[v2-sregTM] Cs1 Te2 V1 (C2/c): largest spin moment on one atom = 1.937 μB
[PET-MAD-S 1.6 (machine-learned potential)] YTlSSe (P-6m2): volume = 27.7 Å³/atom
[HSE06] zinc-blende HgSe (F-43m), -3% biaxial strain in the (111) plane: energy relative to the unstrained cell = 14.93 meV/atom, mean in-plane stress, positive in tension = -2.687 GPa
[SCAN+rVV10] Cu2CdGeS2Te2 (Fmm2) (remark: doubtful: the gap is so narrow that the bands may be crossed or inverted): calculated smallest direct gap = 0.120 eV
[PBEsol] Br1 Cl4 Fr2 Na3 (Cm): transverse speed of sound in a polycrystal = 1.463 km/s, elastic Debye temperature = 154.5 K
[optB88-vdW] Na2 Rh1 (Fm-3m): density of states within about 0.2 eV of the Fermi level = 2.070 states/eV per atom, mean Fermi velocity = 1.179 10⁵ m/s, spin polarisation near the Fermi level = -70.63 %, elastic constant C11 = 31.21 GPa, elastic constant C12 = 20.15 GPa, elastic constant C44 = -0.50 GPa
[BEEF-vdW] Cu2 In4 P1 Sb1 Se4 (C222) (remark: without LO-TO splitting): highest zone-center phonon = 284 cm-1
[HSE06] hR24-tungsten triboride: calculated band gap = 0.00 eV